Compound  Case  Method  Remark  Result
β-Ga2O3 film (C2/m phase, (100) orientation, free-standing, 6 cation layers)  Miller indices referred to a 12.2 × 3.0 × 5.8 Å cell, 2×1 surface cell, 4 HF adsorbed per 35 Å² cell on each surface  r²SCAN on r²SCAN+rVV10 geometries  not checked against measurements; some molecules are loosely bound and turn easily; sensitive to the arrangement of H  magnitude of the vacuum-level offset between the two faces 0.00 eV
isolated slab of 6 cation layers cleaved from bulk Fm-3m fluorite CeO2 parallel to (100)  adsorbate density 1 H2O/29 Å² on each face  r²SCAN+rVV10  not checked against measurements; sensitive to the arrangement of H  magnitude of the vacuum-level offset between the two faces 0.00 eV; IP − IP_bare (each from the bulk valence band edge and averaged over both faces) -0.87 eV
slab model of the tetragonal ZrO2 (112) surface (P42/nmc, free-standing, 8 cation layers)  top and bottom surfaces each with 1 NH3 added per 37 Å², Miller indices of the 3.6 × 3.6 × 5.2 Å cell  PBEsol on r²SCAN+rVV10 geometries  not checked against measurements; it may have no barrier to the lower form; sensitive to the arrangement of H; only metastable  magnitude of the vacuum-level offset between the two faces 0.14 eV
a free-standing (001) film of 6 cation layers cut from monoclinic (P21/c) Hf0.5Zr0.5O2  Hf and Zr in alternate planes, with 1 HF taken up on each face per 27 Å² cell  PBEsol on r²SCAN+rVV10 geometries  not checked against measurements; sensitive to the arrangement of H  magnitude of the vacuum-level offset between the two faces 0.10 eV
freestanding HfO2 membrane with (100) faces and 6 cation layers, derived from the monoclinic P21/c polymorph  adsorbate density 2 NH3/27 Å² on each face  PBEsol on r²SCAN+rVV10 geometries  not checked against measurements; sensitive to the arrangement of H  magnitude of the vacuum-level offset between the two faces 0.02 eV
a free-standing (0001) film of 8 cation layers cut from α (corundum, R-3c) Al2O3  indexed on a 4.8 × 4.8 × 13.0 Å cell, with 1 × (O replaced by NH) on each face per 20 Å² cell  PBEsol on r²SCAN+rVV10 geometries  not checked against measurements; sensitive to the arrangement of H  magnitude of the vacuum-level offset between the two faces 0.00 eV
a free-standing (101) film of 6 cation layers cut from rutile (P42/mnm) GeO2  2×1 cell, with 2 H2O taken up on each face per 46 Å² cell  LDA on r²SCAN+rVV10 geometries  not checked against measurements; sensitive to the arrangement of H  magnitude of the vacuum-level offset between the two faces 0.00 eV
substrate-free ultrathin film of anatase-type TiO2 (parent space group I41/amd, (112) orientation, 6 cation layers)  adsorbate density 1 NH3/29 Å² on each face  r²SCAN+rVV10  not checked against measurements; sensitive to the arrangement of H  magnitude of the vacuum-level offset between the two faces 0.01 eV; IP − IP_bare (each from the bulk valence band edge and averaged over both faces) -1.90 eV